Simulation summary

DFT-HSE06 predicts that Sb3Al2N5 (I-4m2) (remark: without LO-TO splitting) has a top optical phonon of 738 cm⁻¹.

DFT-r2SCAN predicts that chalcopyrite CdSiP2 (+1.2% uniaxial deformation along [110]) (remark: without LO-TO splitting) has a top optical phonon of 476 cm⁻¹.

DFT-PBEsol gives V3Mn6ZnCd2 (Cmmm) (remark: doubtful) an energy of mixing from VMn2Zn and VMn2Cd in the P4/mmm structure of 23.40 meV/atom, a Poisson's ratio (Hill average) of 0.280, a longitudinal speed of sound in a polycrystal of 5.546 km/s, a transverse speed of sound in a polycrystal of 3.066 km/s and an elastic Debye temperature of 431.2 K.

DFT-r2SCAN gives Mo2C (molybdenum carbide) (P-31m) a resistivity at 300 K of 48.8 μΩ cm. In experiments on Mo2C (phase not stated), the resistivity is 71 μΩ cm.